Formula  System  Method  Remark  Overall free-energy barrier ΔG‡ (25 °C, largest climb from the reactants or any earlier minimum) [kJ/mol]
Mo–N bond breaking by HF2⁻(aq) in the MoO2(OH)-NHMoO2OH cluster model of an oxidized Mo nitride surface  explicit solvation by 3 extra H2O, etchant conc. 1 M, alternate mechanism to the lowest found, via initial addition of the new ligand to the metal  PBE0-D3(BJ)/SMD//B3LYP-D4  this method missed its lab check; the metal has fewer neighbors than in many solids, so may react far more easily than its film; the metal may hold too few waters; ωB97M-V's barriers on metals are below measured ones; forms with a further bridge, which can be much lower, were left out  25.7